r²SCAN-D4//PBE0-D3(BJ) predicts that the gas-phase reaction Ti(NMe2)4 + NH3 → Ti(NH2)(NMe2)3 + HNMe2 (remark: not checked against measurements) has a reaction enthalpy at 298 K of 13.7 kJ/mol.

PBEsol ΔSCF on r²SCAN+rVV10 geometries predicts that an Al atom (bonded to 3 C, and to O of the surface) of intact adsorbed AlEt3 on O-terminated TiN(111) (1 ML of O on the sites of the next N layer, with H on one third of the O atoms) (θ = 1.08 nm⁻²) (remark: its lab check passed, but had no case like this; an idealized termination; its calibration, in a metal, may not carry over) has an Al 2p3/2 BE (vs. EF, one-point calibration to experiment) of 72.50 eV.

DD-r²SCAN gives a pair made of substitutional aluminum on the gallium site and an interstitial hydrogen atom in wurtzite GaN (most stable geometry for each charge state) (remark: not checked against measurements) an ε(+1/-1) − Ev of 2.97 eV, a pressure dependence of the (+1/-1) level above EV, d(ET − EV)/dP of -10 meV/GPa and a rate of change with pressure of EC − ET for the (+1/-1) level of 48 meV/GPa.

r2SCAN gives Si3Ge (P-4m2) containing 1.5×10²¹ B atoms/cm³ in place of 12.5% of the Ge atoms (ordered alloy, neutral dopants in a periodic supercell, undoped r2SCAN lattice parameters, without SOC) (remark: not checked against measurements) a valence band maximum minus Fermi energy for the pristine crystal with an equal number of holes in the rigid-band picture of 0.430 eV and a Fermi-level density of states N(EF) for the same number of holes in rigid host bands of 5.9e+21 per eV per cm³.

ωB97M-V/SMD//B3LYP-D4 gives the second intermediate in the aqueous cleavage of the Si-Si bond of Si(SiH3)2(OH)-SiH3 (a cluster model of silicon) by water (helped by ethylenediamine) (3 further explicit waters, etchant at 1 mol/L, associative path; at this point: with the bond broken and a new group on the center) an IAO partial charge of the central Si of 1.06 e and an IAO charge on the leaving Si of -0.27 e.

r²SCAN+rVV10 with HSE06 band edges predicts that an interstitial tungsten atom in zinc-blende InP (remark: a lower state may be missing; such peaks were too low in GaN) has a luminescence band maximum for radiative capture of a hole by the defect with charge +1 of 0.40 eV.

r²SCAN on r²SCAN+rVV10 geometries predicts that an M-phase (P21/c) Hf0.5Zr0.5O2 (001) film with 6 layers of metal ions and vacuum on both sides (Hf/Zr alternating plane by plane, after adsorption of 2 H2O per side per 27 Å² cell) (remark: the same calculation in r2SCAN+rVV10 missed its lab check) has a specific surface energy (mean of both faces, relative to the crystal and free H2O at 0 K) of -0.09 J/m² and an average adsorption energy E_ads per H2O molecule, referenced to the clean slab (negative if favourable) of -1.461 eV.

PBE0-D3(BJ)/SMD//B3LYP-D4 with no outer waters gives [RuO2F(OH)(H2O)](aq) + HF(aq) = [RuO2F2(H2O)](aq) + H2O (remark: not checked against measurements, and ωB97M-V/SMD's mean absolute error on binding constants is 8.1 log units) a log10(Keq) at T = 25 °C of -0.9.

RPBE ΔSCF on r²SCAN+rVV10 geometries gives a C atom (bonded to 2 H, and to 3 Ir of the surface) of intact adsorbed CH2 on Ir(111) surface with a 1/4 ML (2×2) oxygen overlayer in fcc hollow sites (θ = 0.98 nm⁻²) (remark: partly dissociated, with a bond stretched by over 18%; at best metastable, as a reacted form is lower) a C 1s BE (vs. EF, one-point calibration to experiment) of 284.30 eV.

harmonic transition-state theory on r²SCAN+rVV10//rev-vdW-DF2 gives the elementary step CH2CCH* + * → CH2CC* + H* on Cu(111) (remark: the same calculation in rev-vdW-DF2 missed its lab check on barriers) a log10 of the forward rate constant in s⁻¹ at 200 °C of -0.5, a log10 of the forward rate constant in s⁻¹ at 300 °C of 1.9, a log10 of the forward rate constant in s⁻¹ at 400 °C of 3.6 and a log10 of the reverse rate constant in s⁻¹ at 300 °C, per site at unit coverages of 3.9.

RPBE//r²SCAN+rVV10 predicts that the reaction Zr* + CO(g) → Zr(CO)* at a top Zr atom (originally bonded to already come out onto the surface, 6.4 Å from its site, and has 6 F) on surface-fluorinated monoclinic ZrO2(-111) (F coverage: 18.0 atoms/nm²) (rebuilt surface structure, A_cell = 1.33 nm²) (remark: not checked against measurements; a state may be metastable; the surface has many rebuilt forms, and lower ones may exist; the surface is metastable, as it has a lower form) has a reaction energy ΔE for taking up the ligand of 0.34 eV.

rev-vdW-DF2 with HSE06 band edges gives Ta on Hf's site in HfSiO4 (I41/amd) (with the pure elements as reservoirs) (remark: not checked against measurements) a formation energy with the Fermi level at midgap of 2.51 eV and a stable charge state q at midgap EF of 1 e.

r²SCAN on HSE06 geometries gives a pair made of an interstitial hydrogen atom and an interstitial hydrogen atom in α-quartz SiO2 (charge -1, spin 1/2, about C2 symmetry, nucleus: O with 2 Si at 1.58 to 1.69 Å, 2.61 Å from the atom with the most spin, mean of 2 alike) (remark: this charge is never the stable one) an eQV_zz/h at the ¹⁷O nucleus of -5.14 MHz and a net unpaired spin inside the atomic Voronoi polyhedron of 0.022 electrons.

HSE06 predicts that scandium-doped wurtzite AlN, 41.7% of cation sites, column-ordered along the c direction (variable-cell relaxation to zero stress, Al28Sc20N48 supercell) (remark: the same calculation in r2SCAN+rVV10 missed its lab check) has an electromechanical coupling coefficient k_t² of 28.1 %.

rev-vdW-DF2 predicts that the decomposition SiHCl2* → SiHCl* + Cl* over Ni-terminated δ-Ni2Si(100), indexed with b < a < c (remark: this method missed its lab check) has an activation energy (Ea) relative to the adsorbed reactant state of 0.22 eV.

PBEsol predicts that ZB Al0.75Sc0.25N containing 4.17% lutetium (cation basis) (no applied stress, one SQS realization with cell contents Al34Sc12Lu2N48) (remark: not checked against measurements) has a total energy relative to the wurtzite structure of 104.8 meV per formula unit.

transition-state theory on optB88-vdW//r²SCAN+rVV10 predicts that the reaction CoCp(CO)2 → C7H4CoO2* + H* (by C-H scission; CoCp(CO)2 = dicarbonyl(cyclopentadienyl)cobalt) at a full inhibitor layer of (dimethylamino)trimethylsilane (bound by SiMe3(NMe2) → SiC5H14N* + ½ H2; 1.9 per nm²) on clean (0001) surface of ruthenium (10 Pa gas pressure, 1.57 nm² cell) (remark: not checked against measurements; from a constrained structure, not a true saddle; the inhibitors move aside, over an unknown barrier; the rate leaves out the wait in a deeper state, so may be far too fast; the top may be a constrained point on the way into the layer; with estimated vibrations) has an Ea(from adsorbed state, 250 °C) in the Arrhenius rate law of 0.92 eV, a log10 of the first-order rate constant for reaction of the adsorbed species, in s⁻¹, at 250 °C of 3.1, a log10(k_rev/s⁻¹) at 250 °C of -6.2 and a log10 of the reactive sticking probability at 250 °C of -10.4.

r2SCAN gives zinc blende Al0.83Sc0.17N with Ga on 33.3% of the cation sites (stress-free, one quasi-random Al24Ga16Sc8N48 cell) (remark: not checked against measurements) a total energy relative to the wurtzite structure of 57.1 meV per formula unit.

transition-state theory with Eckart tunneling on CCSD(T)//ωB97X-D3(BJ) predicts that the formation of ReCl4 and HCl from ReCl5 and a free H atom via gas-phase abstraction (remark: not checked against measurements; strong spin-orbit coupling is left out; its basis overbinds saddles with such heavy atoms, so the barrier is probably too low) has a log₁₀[k∞(100 °C)/(cm³ molec⁻¹ s⁻¹)] of -12.6, a log₁₀[k∞(200 °C)/(cm³ molec⁻¹ s⁻¹)] of -12.3, a log₁₀[k∞(300 °C)/(cm³ molec⁻¹ s⁻¹)] of -12.1 and a log₁₀[k∞(400 °C)/(cm³ molec⁻¹ s⁻¹)] of -11.9.

ωB97M-V//ωB97X-D3(BJ) predicts that gaseous RuCpMe(CO) (name: carbonyl(cyclopentadienyl)(methyl)ruthenium) has a proportion of Ru 4d character in the vertically ionised molecular orbital of 80 %, a proportion of C 2p character in the vertically ionised molecular orbital of 11 % and a √⟨r²⟩ of the orbital emptied upon vertical ionization of 1.4 Å.

r2SCAN predicts that a Ga atom (bonded to 5 O; 3.80 Å from the defect) at an O vacancy (charge +2; the missing O was bonded to 1 In, 1 Ga and 2 Zn; nearest metals Zn at 2.6 Å, Zn at 2.9 Å, Ga at 3.1 Å, In at 3.1 Å and In at 3.4 Å) in amorphous indium gallium zinc oxide with an atomic ratio of In:Ga:Zn = 3:1:2 (remark: such values missed their lab check; a learned potential made the glass; includes a lasting rearrangement of the glass; the sign means little, as η is near 1) has a NQCC C_Q for Ga-71 of -9.4 MHz and a quadrupolar asymmetry parameter ηQ of 0.96.

harmonic transition-state theory on r²SCAN+rVV10//rev-vdW-DF2 predicts that the elementary step WOCl2* + * → WCl2* + O* on W(110) (remark: the same calculation in rev-vdW-DF2 missed its lab check on barriers; no saddle, as the path falls straight to the products) has a log10 of the forward rate constant in s⁻¹ at 200 °C of 9.2, a log10 of the forward rate constant in s⁻¹ at 300 °C of 9.7, a log10 of the forward rate constant in s⁻¹ at 400 °C of 10.1 and a log10 of the reverse rate constant in s⁻¹ at 300 °C, per site at unit coverages of 1.8.

r²SCAN+rVV10//rev-vdW-DF2 gives an adlayer of CN on Ru/Si-terminated CsCl-type RuSi(110) (0.97 nm² cell) (remark: not checked against measurements; the surface itself rearranges; at best metastable in rev-vdW-DF2) a mean formation energy per adsorbate at 12.3 per nm², referenced to CH4(g), NH3(g) and H2(g) of 3.67 eV.

r2SCAN predicts that the Ru interstitial defect in hydrogenated amorphous silicon nitride with excess Si (SiN:H, 13 at.% H) (charge: 0, configurational average over supercells) (remark: not checked against measurements; the glass is a bond-switching model) has a diffusion barrier for 10 Å of travel starting at the global-minimum site of 4.21 eV.

r²SCAN+rVV10 gives B-doped monoclinic HfO2 (P21/c) with B on 6.25% of cation sites and charge-compensating vacancies on 1.56% of O sites (no applied stress, one SQS realization with cell contents Hf30B2O63) an εr^S (static, mean) of 16.2, a smallest eigenvalue of the static εr tensor at zero strain change of 14.1, a second-largest principal static permittivity at constant strain of 16.6 and a highest principal component of the static clamped-strain permittivity of 17.8.

PBE0-D3(BJ)//ωB97X-D3(BJ) gives the gas-phase dissociative electron attachment e⁻ + MoCl2I → MoCl2⁻ + I (remark: not checked against measurements) a thermodynamic threshold (T = 0 K) of 0.29 eV.

HSE06 gives near-interface oxygen vacancy in a-Al2O3/a-InGaZn4O7 (at a depth of 3.0 Å in amorphous Al2O3 from interface 2, 3-fold coordinated by Al) (remark: one site in one model) a net magnetic moment (spin only) in charge state 0 of 0.00 μ_B and a shortest Al-Al distance across the vacancy in charge state 0 of 2.85 Å.

ωB97M-V//ωB97X-D3(BJ) gives the gas-phase ion-pair formation e⁻ + NiOBr → NiO⁺ + Br⁻ + e⁻ (remark: not checked against measurements) a thermodynamic threshold (T = 0 K) of 8.78 eV.

ωB97M-V without VV10//ωB97X-D3(BJ) gives gaseous ZrCp2Cl2 (name: dichlorobis(cyclopentadienyl)zirconium) (remark: not checked against measurements) a mean static electronic polarisability of 24.8 Å^3.

PBE0-D3(BJ)//ωB97X-D3(BJ) gives the gas-phase dissociative ionization e⁻ + Ti(NH2)(NMe2)2 → Ti(NMe2)2⁺ + NH2 + 2 e⁻ (remark: not checked against measurements) a thermodynamic threshold (T = 0 K) of 9.71 eV.

LAK on r²SCAN geometries predicts that an O atom (neighbours Ga at 1.83 Å (which has 4 O), Ga at 2.05 Å (6 O), Ga at 2.08 Å (4 O), Ga at 2.14 Å (5 O); 2.99 Å from the defect) at an O vacancy (charge +1; the missing O was bonded to 3 Ga; nearest metals Ga at 1.9 Å, Ga at 2.3 Å, Ga at 2.9 Å, Ga at 3.2 Å and Ga at 3.5 Å) in Ga2O3 with an amorphous structure (remark: not checked against measurements; a learned potential made the glass; this form is never the stable one in HSE06) has an A_iso(¹⁷O) of -62.1 MHz, a principal value of A(¹⁷O) with the smallest magnitude of -52.9 MHz, an oxygen-17 principal hyperfine parameter A of intermediate magnitude of -53.2 MHz and a largest-magnitude principal component of the oxygen-17 hyperfine interaction of -80.1 MHz.

optB88-vdW//rev-vdW-DF2 gives the reaction AlCpCl2* → AlCl2* + (Cp)* on Al-terminated θ-CuAl2(001) (remark: the same calculation in rev-vdW-DF2 missed its lab check) an activation energy (Ea) relative to the adsorbed reactant state of 0.34 eV and an apparent activation energy relative to the gas-phase reactant of -1.55 eV.